| Compound | Symmetry | System | Theory | max. site magnetic moment [Bohr magnetons] | Minimum atomic magnetic moment m_min (negative when opposite to the largest moment) [Bohr magnetons] | net total of the atom-resolved magnetic moments (13-atom cell) [Bohr magnetons] |
|---|---|---|---|---|---|---|
| Co | P6₃/mmc | free-standing (0001) slab, 1.19 nm thick,, slab of 6 atomic layers, ordered O adlayer (9.6 atoms/nm²) on the top surface | RPBE on rescaled PBEsol geometries | 1.78 | 0.09 | 20.03 |